Calculated properties

## Rb₄Al₅In (Imm2), +2% biaxial strain in the (001) plane
r²SCAN results
maximum distance from In to its first-shell neighbors: 2.906 angstrom
strain component in the direction normal to (001): -0.336 %

## K₃Na₂AuO₂Te (P4̄m2)
HSE06 results
electron band mass: 1.00 m_0

## HgCd₂SnS₄ (Cmmm), on the lattice of HgPb2SnS4
HSE06 results
calculated electronic band gap: 0.0 eV

## Mo₁₅Co (Pm3̄m), +0.75% uniaxial strain along [111]
SevenNet-0 (machine-learned potential) results
volume per atom: 16 Å3/atom

## Pb₃Ti₂SnO₉ (Cm), -3% uniaxial strain along [001]
AM05 results
hole effective mass (harmonic mean over directions): 0.627 m_0

## SrAuAs (P6̄m2), +0.8% biaxial strain in the (0001) plane
LDA results
calculated electronic band gap: 0.0 eV

## LaCr₂Si₂ (I4/mmm)
MACE-MPA-0 (machine-learned potential) results
remark: not the ground state; doubtful: it relaxed to a cell whose proportions differ from the given one's by over 8%
volume per atom: 18 Å3/atom

## Ga2Sn4BiAs (C2)
HSE06 results
D(E) averaged from about 0.4 eV below to about 0.4 eV above EF: 0.057 states/eV per atom

## CrCoF₆ (R3̄)
r2SCAN+rVV10 results
magnetic moment per atom: 0.1 μB/atom

## TiIrO₄ (Pmmm)
optB88-vdW results
calculated electronic band gap: 0.0 eV

## W2MoCo3 (Pmm2), at 6 GPa
r²SCAN results
volume per atom: 13 Å3/atom

## VCo₇ (P6̄m2)
TASK results
remark: doubtful
magnetic moment per atom: 1.1 μB/atom